Simulation summary

* bare monoclinic HfO2(-111), F atom (bonded to C; F-C 1.37 Å) of intact adsorbed hexafluorobutadiene, coverage 0.76 per nm²: PBEsol ΔSCF on r2SCAN+rVV10 geometries (remark: not checked against measurements; at best metastable, as a reacted form is lower) F 1s core-electron binding energy shift (ΔCEBE) from F attached to C by a bond of 1.31 Å in gaseous C$_{4}$F$_{6}$ -3.34 eV
* bare Ru(0001), F atom (bonded to Ti) of intact adsorbed TiF4, coverage 0.99 per nm²: RPBE ΔSCF on r2SCAN+rVV10 geometries (remark: not checked against measurements) ΔBE(F 1s) vs. F bonded to Ti in TiF$_{4}$(g) (adsorbate-free surface work function Φ added) -3.89 eV
* bare TiN(100), F atom (bonded to Ti, and to Ti of the surface; one of 4 alike) of intact adsorbed TiF4, coverage 0.86 per nm²: RPBE ΔSCF on r2SCAN+rVV10 geometries (remark: not checked against measurements) ΔBE(F 1s) vs. F bonded to Ti in TiF$_{4}$(g) (adsorbate-free surface work function Φ added) -4.87 eV
* Si(111)-2×2 with adatoms plus rest atoms, clean, F atom (bonded to Si of the surface) of reacted HF (split into F (on Si) and H (on Si)), 0.65 nm⁻² coverage: r2SCAN ΔSCF on r2SCAN+rVV10 geometries (remark: not checked against measurements; the real surface's full reconstruction is left out; other products may be lower) F 1s core-level shift (CLS) from the line of F bound to H in gas-phase HF -3.69 eV, initial-state term of ΔE$_{B}$(F 1s) relative to F attached to H in HF gas 0.42 eV, F 1s BE shift due to final-state effects, referenced to F bound to H in HF vapor -4.11 eV
* corundum (Al$_{2}$O$_{3}$), fluorine on the oxygen site paired with carbon on the oxygen site, charge -3, atom: F with 2 Al at 1.78 to 1.89 Å and 2 O at 2.26 to 2.28 Å, part of the defect: PBEsol ΔSCF on r2SCAN geometries (remark: such values missed their lab check, which had only other elements) ΔE$_{B}$(F 1s) relative to F_O (q = +1) -4.11 eV
* adsorbate-free Rh (111) facet, F atom (in F5W; bonded to W; F-W 1.89 Å) of the adsorbed product of the step WF6 → WF5* + F*, 1.01 nm⁻² coverage: r2SCAN ΔSCF on r2SCAN+rVV10 geometries (remark: not checked against measurements; the product may have lower forms; a charge-transfer final state, so the main line may lie higher) ΔBE(F 1s) vs. F bonded to W in WF$_{6}$(g) (adsorbate-free surface work function Φ added) -5.00 eV, electronic relaxation part of the work-function-corrected fluorine 1s XPS shift vs. F attached to W in WF$_{6}$ vapour (Φ of the adsorbate-free surface added) -2.67 eV
* cubic Y2O3 in Ia-3, F on O's site next to Zr on Y's site, charge -2, on the Y site with 6 O at 2.25 to 2.33 Å, atom: F with 4 Y at 2.30 to 2.41 Å and 5 O at 2.57 to 2.71 Å, part of the defect: HSE06 ΔSCF on r2SCAN geometries (remark: such values missed their lab check, which had only other elements; the ground state's spin is unsure) ΔE$_{B}$(F 1s) relative to F_O (q = +1) -2.16 eV
* ZnO(10$\bar{1}$0) (wurtzite), fluorinated, 11.9 F per square nanometre, F atom (bonded to Mo; one of 3 alike) of intact adsorbed MoF6, 0.75 nm⁻² coverage: PBEsol ΔSCF on r2SCAN+rVV10 geometries (remark: not checked against measurements; the surface is metastable, as it has a lower form; partly dissociated, with a bond stretched by over 18%; at best metastable, as a reacted form is lower; a bond of the surface opens; less sure, as electrons probably drifted into a level that the hole pulls down) F 1s core-level shift (CLS) from the line of F bound to Mo in gas-phase MoF$_{6}$ -1.62 eV